At the r²SCAN ΔSCF on r²SCAN+rVV10 geometries level, a surface Zr atom (bonded to 6 O, and to C of the adsorbate; 1.1 Å below the adsorbate-free surface's top heavy atom) beside intact adsorbed CO on bare monoclinic ZrO2(-111) (coverage 0.75 per nm²) (remark: its lab check passed, but had no case like this; its calibration, in a metal, may not carry over; less sure for a transition metal in a compound) shows a BE(Zr 3d5/2) relative to E_vac of the surface prior to adsorption (single-line experimental calibration) of 186.92 eV.
According to r²SCAN-D4//ωB97X-D3(BJ), gaseous S(OH)(OtBu) (name: (tert-butoxo)(hydroxo)sulfur) (remark: not checked against measurements) has an IE_v of 8.31 eV, an ionization energy (adiabatic) of 7.70 eV, an adiabatic EA (anion rearranges during geometry optimization) of 1.37 eV and an anion VDE (rearranged anion structure) of 2.03 eV.